We ran DFT-r2SCAN on monoclinic BLaO$_{12}$S$_3$ [#15] and found that its B quadrupolar coupling magnitude is 0.466 MHz and its max. NQR freq. (B) is 0.248 MHz. We ran DFT-r2SCAN on BaPdIn2Si [I4mm] and found that its Pd quadrupolar coupling magnitude is 68.6 MHz, its max. NQR freq. (Pd) is 20.6 MHz, its principal component of the electric field gradient at the indium site is 8.95 ×10²¹ V/m², its EFG asymmetry (In) is 0.54, its In quadrupolar coupling magnitude is 167 MHz and its max. NQR freq. (In) is 27.2 MHz. We ran DFT-r2SCAN on trigonal BaMgMo$_2$O$_8$ [#164] and found that its Mg quadrupolar coupling magnitude is 2.21 MHz, its max. NQR freq. (Mg) is 0.662 MHz, its principal component of the electric field gradient at the molybdenum site is 6.27 ×10²¹ V/m², its EFG asymmetry (Mo) is 0.00, its Mo quadrupolar coupling magnitude is 3.33 MHz and its max. NQR freq. (Mo) is 1.00 MHz. We ran DFT-r2SCAN on tetragonal InSc$_2$Sn$_3$ [#141] and found that its In quadrupolar coupling magnitude is 22.9 MHz and its max. NQR freq. (In) is 3.82 MHz. We ran r2SCAN+rVV10 on SrLaCu2Sb2 [P-3m1] and found that its La quadrupolar coupling magnitude is 3.39 MHz, its max. NQR freq. (La) is 0.726 MHz, its principal component of the electric field gradient at the copper site is 5.19 ×10²¹ V/m², its EFG asymmetry (Cu) is 0.00, its Cu quadrupolar coupling magnitude is 27.6 MHz and its max. NQR freq. (Cu) is 13.8 MHz. When tetragonal Ge$_2$HfSb$_2$Zr [#99] is calculated with DFT-r2SCAN, the Zr quadrupolar coupling magnitude is 5.59 MHz, the max. NQR freq. (Zr) is 1.68 MHz, the principal component of the electric field gradient at the germanium site is -17.0 ×10²¹ V/m², the EFG asymmetry (Ge) is 0.02, the Ge quadrupolar coupling magnitude is 80.7 MHz and the max. NQR freq. (Ge) is 13.4 MHz. When rhombohedral AgOSY [#166] is calculated with DFT-r2SCAN, the O quadrupolar coupling magnitude is 1.27 MHz, the max. NQR freq. (O) is 0.380 MHz, the principal component of the electric field gradient at the sulfur site is 5.57 ×10²¹ V/m², the EFG asymmetry (S) is 0.00, the S quadrupolar coupling magnitude is 9.35 MHz and the max. NQR freq. (S) is 4.67 MHz. When trigonal Br$_6$CsGeSc [#149] is calculated with r2SCAN+rVV10, the Sc quadrupolar coupling magnitude is 0.981 MHz, the max. NQR freq. (Sc) is 0.210 MHz, the principal component of the electric field gradient at the germanium site is -0.162 ×10²¹ V/m², the EFG asymmetry (Ge) is 0.00, the Ge quadrupolar coupling magnitude is 0.767 MHz and the max. NQR freq. (Ge) is 0.128 MHz. When cubic La$_3$Ni$_6$Zn$_2$ [#229] is calculated with DFT-r2SCAN, the Ni quadrupolar coupling magnitude is 17.4 MHz, the max. NQR freq. (Ni) is 9.52 MHz, the principal component of the electric field gradient at the zinc site is 9.42 ×10²¹ V/m², the EFG asymmetry (Zn) is 0.00, the Zn quadrupolar coupling magnitude is 27.8 MHz and the max. NQR freq. (Zn) is 8.34 MHz. When triclinic CuFO$_3$Ru [#2] is calculated with r2SCAN+U, the Ru quadrupolar coupling magnitude is 63.0 MHz, the max. NQR freq. (Ru) is 16.8 MHz, the principal component of the electric field gradient at the fluorine site is 10.6 ×10²¹ V/m² and the EFG asymmetry (F) is 0.80. We ran r2SCAN+rVV10 on monoclinic C$_{11}$H$_{14}$ClNOS [#4] and found that its N quadrupolar coupling magnitude is 3.66 MHz, its max. NQR freq. (N) is 2.99 MHz, its principal component of the electric field gradient at the sulfur site is -18.0 ×10²¹ V/m², its EFG asymmetry (S) is 0.55, its S quadrupolar coupling magnitude is 30.3 MHz and its max. NQR freq. (S) is 15.9 MHz. We ran DFT-r2SCAN on tetragonal RhSrZr [#129] and found that its Zr quadrupolar coupling magnitude is 27.9 MHz, its max. NQR freq. (Zr) is 8.36 MHz, its principal component of the electric field gradient at the rhodium site is -4.14 ×10²¹ V/m² and its EFG asymmetry (Rh) is 0.00. When orthorhombic Al$_3$Au$_2$HfNiZr$_2$ [#38] is calculated with DFT-r2SCAN, the Zr quadrupolar coupling magnitude is 26.4 MHz, the max. NQR freq. (Zr) is 6.99 MHz, the principal component of the electric field gradient at the nickel site is -1.93 ×10²¹ V/m², the EFG asymmetry (Ni) is 0.01, the Ni quadrupolar coupling magnitude is 7.55 MHz and the max. NQR freq. (Ni) is 3.77 MHz. We ran r2SCAN+rVV10 on monoclinic Au$_2$BaGeS$_2$Se$_2$ [#5] and found that its S quadrupolar coupling magnitude is 21.0 MHz and its max. NQR freq. (S) is 11.8 MHz. We ran r2SCAN+rVV10 on orthorhombic SSe$_2$Y$_2$ [#71] and found that its S quadrupolar coupling magnitude is 5.28 MHz and its max. NQR freq. (S) is 2.82 MHz. We ran DFT-r2SCAN on rhombohedral AlH$_6$KNa$_2$ [#146] and found that its Al quadrupolar coupling magnitude is 0.071 MHz and its max. NQR freq. (Al) is 0.021 MHz.